DFT results

- AlCl₃ on W(110) bearing a (2×1) half layer of O at threefold sites, molecularly adsorbed at 0.88 per nm²: vdW-DF2 (remark: not checked against measurements; at best metastable, as a reacted form is lower in r2SCAN+rVV10) E_ads (vs. ½ Al₂Cl₆) -0.93 eV
- clean GaN(0001̄)-(2×2) with Ga adatoms, reaction InCH3(g) → InCH3* (adsorption of a growth species), 1.05 nm² slab cell: HSE06-D3(BJ)//r2SCAN+rVV10 (remark: not checked against measurements; a bond of the slab itself opens) adsorption energy E_ads (negative if bound) -3.10 eV
- one N2 molecule on free-standing monolayer h-BN with a triangular nine-atom hole (six B and three N) whose 9 rim atoms each carry one H: rev-vdW-DF2 on r2SCAN+rVV10 geometries (remark: r2SCAN+rVV10 missed its lab check on the few such cases measured) energy of the physisorbed state relative to the separated adsorbate and surface -0.137 eV
- AlMe3 on F-terminated Si(100)-(2×1) with one F per dimer atom, molecularly adsorbed at 0.85 per nm²: r2SCAN+rVV10 (remark: not checked against measurements; at best metastable, as a reacted form is lower in r2SCAN+rVV10) energy of adsorption from one-half of an isolated hexamethyldialuminum molecule -0.07 eV
- AlMe3 adsorbed on θ-TaN(0001), with a full layer of NH in the places of the next N, molecularly adsorbed at 1.12 per nm²: vdW-DF2 (remark: not checked against measurements; an idealized termination) energy of adsorption from one-half of an isolated hexamethyldialuminum molecule -0.15 eV
- CO₂ (one molecule) on hexagonal bilayer SiO₂ (free-standing, no defects): RPBE-D3(0) on r2SCAN+rVV10 geometries (remark: r2SCAN+rVV10 missed its lab check on the few such cases measured) energy of the physisorbed state relative to the separated adsorbate and surface -0.156 eV, energy in the potential well inside the pore with respect to the isolated gas species 0.395 eV
- BH₃(ads) on clean Ir(111), molecularly adsorbed at 0.98 per nm²: rev-vdW-DF2 (remark: the same calculation in r2SCAN+rVV10 missed its lab check; at best metastable, as a reacted form is lower in r2SCAN+rVV10) E_ads (vs. ½ B₂H₆) -1.60 eV
- AlMe3 adsorbed on hydroxylated monoclinic HfO2(-111), with 2.3 terminal OH, 2.3 bridging OH and 2.3 H2O per nm², coverage 0.76 per nm², intact: RPBE-D3//r2SCAN+rVV10 (remark: not checked against measurements; a bond of the surface opens) energy of adsorption from one-half of an isolated hexamethyldialuminum molecule -0.87 eV
- atomic H on the stepped Mo(321) surface, 1.8 H/nm², most stable site: RPBE on rescaled rev-vdW-DF2 geometries (remark: the same calculation in rev-vdW-DF2 missed its lab check on pure metals) adsorption energy of H relative to ½ H₂(g) (negative = exothermic) -0.66 eV
- AlMe2Cl adsorbed on fluorinated β-Ga2O3(010), with 2.9 terminal F and 8.7 bridging F per nm², molecularly adsorbed at 0.73 per nm²: HSE06-D3//r2SCAN+rVV10 (remark: not checked against measurements; the surface is metastable, as it has a lower form; at best metastable, as a reacted form is lower in r2SCAN+rVV10) energy of adsorption from one-half of an isolated [(CH3)2AlCl]2 molecule -1.60 eV
- DMAC (AlMe2Cl) on bare Cu(100), molecularly adsorbed at 0.99 per nm²: rev-vdW-DF2 (remark: the same calculation in r2SCAN+rVV10 missed its lab check) energy of adsorption from one-half of an isolated [(CH3)2AlCl]2 molecule -0.51 eV
- AlMe3 adsorbed on 4H-SiC(0001), with one OH on each top Si atom, molecularly adsorbed at 1.02 per nm²: RPBE-D3//r2SCAN+rVV10 (remark: not checked against measurements; an idealized termination) energy of adsorption from one-half of an isolated hexamethyldialuminum molecule -0.16 eV
- AlMe3 adsorbed on Ge(100)-(2×1), with one OH and one H on each dimer, and every OH on the same side of the row, molecularly adsorbed at 0.78 per nm²: r2SCAN+rVV10 (remark: not checked against measurements; at best metastable, as a reacted form is lower in r2SCAN+rVV10) energy of adsorption from one-half of an isolated hexamethyldialuminum molecule -0.97 eV
- Me2AlCl on bare NiO(100), molecularly adsorbed at 0.73 per nm²: HSE06-D3//r2SCAN+rVV10 (remark: not checked against measurements; no Hubbard U) energy of adsorption from one-half of an isolated [(CH3)2AlCl]2 molecule -1.88 eV
- DMAC (AlMe2Cl) on bare Au(111), molecularly adsorbed at 0.86 per nm²: r2SCAN+rVV10 (remark: this method missed its lab check; the real surface's reconstruction is left out) energy of adsorption from one-half of an isolated [(CH3)2AlCl]2 molecule -0.37 eV
- clean GaP(001)-2×4 with mixed dimers, reaction InCl(g) → InCl* (adsorption of a growth species), periodic cell with a 2.36 nm² cross section: RPBE//r2SCAN+rVV10 (remark: not checked against measurements) adsorption energy (negative if bound) -0.62 eV
- clean arsenic-terminated silicon (001) surface, 2×1, reaction As4(g) → As4* (adsorption of a growth species), 2.36 nm² slab cell: rev-vdW-DF2//r2SCAN+rVV10 (remark: not checked against measurements) adsorption energy E_ads (negative if bound) -0.53 eV
- pristine AlN(112̄0), reaction GaCH3(g) → GaCH3* (adsorption of a growth species), periodic cell with a 1.07 nm² cross section: HSE06-D3(BJ)//r2SCAN+rVV10 (remark: not checked against measurements) adsorption energy (negative if bound) -2.59 eV
- BH₃ adsorbed on a β-Si₃N₄(0001) surface terminated with 6.0 NH₂ nm⁻² and 6.0 NH nm⁻², molecularly adsorbed at 0.67 per nm²: rev-vdW-DF2//r2SCAN+rVV10 (remark: not checked against measurements) E_ads (vs. ½ B₂H₆) -0.67 eV
- AlMe3 adsorbed on bare zinc-blende ZnS(110), molecularly adsorbed at 0.82 per nm²: HSE06-D3//r2SCAN+rVV10 (remark: the same calculation in r2SCAN+rVV10 missed its lab check) energy of adsorption from one-half of an isolated hexamethyldialuminum molecule -0.78 eV
- clean InN(0001)-2×2 with In adatoms, reaction GaCl(g) → GaCl* (adsorption of a growth species), 1.30 nm² cell: r2SCAN+rVV10 (remark: not checked against measurements; a bond of the slab itself opens; includes a rearrangement of the surface) adsorption energy E_ads (negative if bound) -2.11 eV
- AlMe3 adsorbed on amorphous Al2O3 with 7.2 OH per nm², molecularly adsorbed at 0.90 per nm²: RPBE-D3//r2SCAN+rVV10 (remark: not checked against measurements; one small patch, and a learned potential made the glass; the surface is metastable, as it has a lower form; at best metastable, as a reacted form is lower in r2SCAN+rVV10; a bond of the surface opens) energy of adsorption from one-half of an isolated hexamethyldialuminum molecule -1.18 eV
- AlCl3 adsorbed on amorphous Si2N2O with 1.7 NH2, 3.4 OH and 3.4 NH per nm², coverage 0.85 per nm², intact: HSE06-D3//r2SCAN+rVV10 (remark: not checked against measurements; one small patch, and a learned potential made the glass; the surface is metastable, as it has a lower form; a bond of the surface opens) E_ads (vs. ½ Al₂Cl₆) -1.67 eV
- one H2 molecule on free-standing pristine monolayer 1T-PtSe2: rev-vdW-DF2 on r2SCAN+rVV10 geometries (remark: r2SCAN+rVV10 missed its lab check on the few such cases measured) energy of the physisorbed state relative to the separated adsorbate and surface -0.037 eV
- AlCl₃/InP(110), clean surface, molecularly adsorbed at 0.68 per nm²: HSE06-D3//r2SCAN+rVV10 (remark: the same calculation in r2SCAN+rVV10 missed its lab check) E_ads (vs. ½ Al₂Cl₆) -1.91 eV
- AlCl3 adsorbed on bare Pd(111), coverage 0.95 per nm², intact: rev-vdW-DF2 (remark: the same calculation in r2SCAN+rVV10 missed its lab check) E_ads (vs. ½ Al₂Cl₆) -1.33 eV
- B adatom on the mixed Al/Ni-terminated NiAl(110) surface, 1.4 B/nm², most stable site: BEEF-vdW on rescaled rev-vdW-DF2 geometries (remark: the same calculation in rev-vdW-DF2 missed its lab check on pure metals) E_ads(B) vs. BH₃(g) − 3/2 H₂(g) (exothermic if < 0) -0.07 eV
- atomic O on the Ni/Si-terminated NiSi(111) surface, axes b < a < c, 1.3 O atoms/nm², most stable site: RPBE on rescaled rev-vdW-DF2 geometries (remark: the same calculation in rev-vdW-DF2 missed its lab check on pure metals) E_ads(O) vs. H₂O(g) − H₂(g) (exothermic if < 0) -1.00 eV
- one He atom on free-standing graphene with a divacancy whose 4 rim atoms are replaced by N: HSE06-D3(BJ) on r2SCAN+rVV10 geometries (remark: r2SCAN+rVV10 missed its lab check on the few such cases measured) energy of the physisorbed state relative to the separated adsorbate and surface -0.019 eV
- AlMe2Cl adsorbed on a free monolayer of MoS2, molecularly adsorbed at 0.72 per nm²: r2SCAN+rVV10 (remark: not checked against measurements) energy of adsorption from one-half of an isolated [(CH3)2AlCl]2 molecule 0.15 eV
- one Ne atom on free-standing monolayer 1H-WSe2 with two Se vacancies, one in each face and as close as they can be: HSE06-D3(BJ) on r2SCAN+rVV10 geometries (remark: r2SCAN+rVV10 missed its lab check on the few such cases measured) energy of the physisorbed state relative to the separated adsorbate and surface -0.054 eV
- AlMe3 adsorbed on GaAs(100)-(2×2), ending in As dimers with one H each, molecularly adsorbed at 0.78 per nm²: HSE06-D3//r2SCAN+rVV10 (remark: not checked against measurements) energy of adsorption from one-half of an isolated hexamethyldialuminum molecule -0.57 eV